- Ir2B3 (C2/m, No. 12), (100)-oriented surface, 20.9-Å-thick slab: GGA-PBE work function 5.32 eV
- iron, (0001) film, around 10 angstroms thick, outermost iron swapped out for copper: GGA-PBEsol (remark: doubtful) mean distance to the nearest neighbour 2.369 Å, height between the outermost atoms 7.916 Å, distance from a replaced site to the nearest atom of the rest of the film 2.521 Å
- YScSiO5 (C2), neutral Y interstitial, 32-atom cell: r²SCAN largest shift of a host atom 1.060 Å
- ZrN (P63/mmc): GGA-PBE lattice constant a 3.194 Å, lattice constant c 5.495 Å